DFT results

crystal & case & theory & remark & Zn–C bond length [angstrom] & Zn–P(surf) bond length [angstrom] & height above the topmost non-hydrogen atom of the adsorbate-free surface [angstrom] \\
\hline
bare InP (110) substrate & Zn atom (in C2H5Zn; bonded to C, and to P of the surface) of the adsorbed product of the step ZnEt2 → ZnEt* + Et*, at a coverage of 0.68/nm² & r2SCAN+rVV10 & the product may have lower forms & 1.94 & 2.24 & 1.0 \\